A P_Te center (next to 2 Cd and 2 Hg) in orthorhombic Cd2 Hg1 Se1 Te2 (space group Imm2) (1/10 substitution) was studied in DFT (PBE), where its a-axis length equals 4.567 Å, its b equals 4.571 Å, its c-axis length equals 19.20 Å, its ⟨d⟩ from the doped site to its 4 NNs equals 2.511 Å and its relative change in volume per atom equals -2.627 %.

rhombohedral Al1 Ga2 In1 O6 (space group R3) was studied in DFT (r2SCAN), where its polycrystalline shear modulus in the Voigt-Reuss-Hill approximation equals 96.56 GPa, its polycrystalline Young's modulus (Hill) equals 252.3 GPa, its C11 equals 387.3 GPa, its C12 equals 176.1 GPa, its C13 equals 125.2 GPa and its C33 equals 341.8 GPa.